r²SCAN with HSE06's shift predicts that glassy 37Nb$_2$O$_5$-63TiO$_2$ (mol%) (remark: a learned potential made the glass) has a calculated Tauc gap of 4.14 eV and a refractive index at 633 nm of 2.290.
r²SCAN+rVV10 predicts that glassy 48.1In$_2$O$_3$·37Ga$_2$O$_3$·14.8ZnO (remark: a learned potential made the glass) has a density of 6.158 g/cm³, a Young's modulus of 105 GPa, a mean coordination of the cations of 5.01, a mean bond length of 2.046 Å and a formation energy of -1.85 eV/atom.
r²SCAN gives glassy 22In$_2$O$_3$-41.5SnO$_2$-36.6SiO$_2$ (mol%) (remark: a learned potential made the glass) a static dielectric constant of 12.0.
r²SCAN+rVV10 gives glassy 85.4HfO$_2$-10.4MgO-4.2La$_2$O$_3$ (mol%) (remark: a learned potential made the glass) a density of 8.945 g/cm³, a Young's modulus of 147 GPa, a mean coordination of the cations of 6.38, a mean bond length of 2.137 Å and a formation energy of -3.70 eV/atom.
r²SCAN gives amorphous Hf66Al34 oxide (remark: a learned potential made the glass) a static dielectric constant of 16.4.
r²SCAN with HSE06's shift gives amorphous Sn61Mg18Zn14Hf7 oxide (remark: a learned potential made the glass) a refractive index at 633 nm of 2.027.
r²SCAN+rVV10 predicts that amorphous Si86C7N7 at 2.412 g/cm³ (remark: a learned potential made the glass) has a Young's modulus of 128 GPa, a mean bond length of 2.234 Å, a formation energy of 0.136 eV/atom and a pressure of -0.79 GPa.
r²SCAN with HSE06's shift predicts that glassy 49.7ZnO-34.7SiO$_2$-11In$_2$O$_3$-4.6Al$_2$O$_3$ (mol%) (remark: a learned potential made the glass) has a refractive index at 633 nm of 1.778.
r²SCAN with HSE06's shift predicts that amorphous Al69Ge14Si9B8 oxide (remark: a learned potential made the glass) has a calculated Tauc gap of 5.13 eV and a refractive index at 633 nm of 1.677.
r²SCAN predicts that glassy 58.2SiO$_2$-17Y$_2$O$_3$-12.8Al$_2$O$_3$-12.1La$_2$O$_3$ (mol%) (remark: a learned potential made the glass) has a static dielectric constant of 11.3.
r²SCAN+D3 gives glassy As$_{18}$Te$_{82}$ (remark: a learned potential made the glass) a formation energy of 0.117 eV/atom.
r²SCAN gives amorphous Sb40Ge13Se47 (remark: a learned potential made the glass) a static dielectric constant of 29.3.
r²SCAN gives glassy 59.9HfO$_2$-27.1TiO$_2$-8.5Lu$_2$O$_3$-4.5Sc$_2$O$_3$ (mol%) (remark: a learned potential made the glass) a static dielectric constant of 18.7.
a learned potential gives glassy As$_{48}$Si$_{11.5}$Se$_{21.5}$Te$_{19}$ a density of 4.305 g/cm³, a number density of 32.23 atoms/nm³ and a mean coordination of 2.731.
r²SCAN with HSE06's shift predicts that glassy 20Ga$_2$O$_3$-40MgO-13.3Al$_2$O$_3$-26.7ZnO (mol%) (remark: a learned potential made the glass) has a refractive index at 633 nm of 1.780.
r²SCAN predicts that glassy 74.3SiO$_2$-13.2K$_2$O-6.6P$_2$O$_5$-6MgO (mol%) (remark: a learned potential made the glass) has a static dielectric constant of 5.01.
r²SCAN predicts that amorphous Hf39La30Ti18Sc13 oxide (remark: a learned potential made the glass) has a static dielectric constant of 21.1.
r²SCAN predicts that glassy As$_{39}$Sb$_{16}$Ge$_8$Te$_{37}$ (remark: a learned potential made the glass) has a static dielectric constant of 38.1.
r²SCAN predicts that glassy Hf$_{0.87}$Y$_{0.13}$O$_{1.313}$N$_{0.415}$ (remark: a learned potential made the glass) has a static dielectric constant of 21.3.
r²SCAN+rVV10 gives glassy 40.9ZnO-13.6In$_2$O$_3$-25SnO$_2$-20.5MgO (mol%) (remark: a learned potential made the glass) a density of 5.812 g/cm³, a Young's modulus of 105 GPa, a mean coordination of the cations of 5.01, a mean bond length of 2.061 Å and a formation energy of -1.87 eV/atom.
r²SCAN predicts that glassy 45.7HfO$_2$-40ZrO$_2$-14.3Al$_2$O$_3$ (mol%) (remark: a learned potential made the glass) has a static dielectric constant of 17.5.
r²SCAN+rVV10 predicts that amorphous La90Mg10 oxide (remark: a learned potential made the glass) has a density of 6.087 g/cm³, a Young's modulus of 80.1 GPa, a mean coordination of the cations of 6.11, a mean bond length of 2.419 Å and a formation energy of -3.57 eV/atom.
r²SCAN+rVV10 predicts that amorphous Ti52Zr25Hf23 oxide (remark: a learned potential made the glass) has a density of 5.722 g/cm³, a Young's modulus of 139 GPa, a mean coordination of the cations of 6.17, a mean bond length of 2.039 Å and a formation energy of -3.49 eV/atom.
r²SCAN+rVV10 predicts that glassy 36.8Al$_2$O$_3$-52.9HfO$_2$-10.3Ta$_2$O$_5$ (mol%) (remark: a learned potential made the glass) has a density of 6.588 g/cm³, a Young's modulus of 141 GPa, a mean coordination of the cations of 5.35, a mean bond length of 1.959 Å and a formation energy of -3.38 eV/atom.
r²SCAN+rVV10 predicts that glassy Sb$_{56}$Te$_{31}$Se$_{13}$ (remark: a learned potential made the glass) has a density of 5.878 g/cm³, a Young's modulus of 23.9 GPa, a mean coordination of 2.78, a mean bond length of 2.857 Å and a formation energy of -0.00305 eV/atom.
r²SCAN gives glassy 37Ta$_2$O$_5$-34.2PbO-28.8ZrO$_2$ (mol%) (remark: a learned potential made the glass) a static dielectric constant of 21.3.
r²SCAN+rVV10 predicts that glassy 50Ta$_2$O$_5$-34Ga$_2$O$_3$-16Nb$_2$O$_5$ (mol%) (remark: a learned potential made the glass) has a density of 6.186 g/cm³, a Young's modulus of 80.7 GPa, a mean coordination of the cations of 5.27, a mean bond length of 1.939 Å and a formation energy of -2.70 eV/atom.
r²SCAN with HSE06's shift gives glassy 87HfO$_2$-9.6Ta$_2$O$_5$-3.4Al$_2$O$_3$ (mol%) (remark: a learned potential made the glass) a calculated Tauc gap of 4.97 eV and a refractive index at 633 nm of 2.101.
r²SCAN+rVV10 predicts that glassy Ge$_{15}$Te$_{85}$ (remark: a learned potential made the glass) has a density of 5.548 g/cm³, a Young's modulus of 19.2 GPa and a formation energy of 0.0931 eV/atom.
r²SCAN with HSE06's shift predicts that glassy As$_{30}$Ge$_{24}$Te$_{26}$S$_{20}$ (remark: a learned potential made the glass) has a refractive index at 1550 nm of 3.608.
r²SCAN+rVV10 predicts that amorphous Si78C22 at 2.419 g/cm³ (remark: a learned potential made the glass) has a Young's modulus of 140 GPa, a mean bond length of 2.178 Å, a formation energy of 0.265 eV/atom and a pressure of -3.3 GPa.
r²SCAN with HSE06's shift gives glassy La$_{0.8}$Zr$_{0.2}$O$_{1.286}$N$_{0.209}$ (remark: a learned potential made the glass) a calculated Tauc gap of 3.56 eV and a refractive index at 633 nm of 2.202.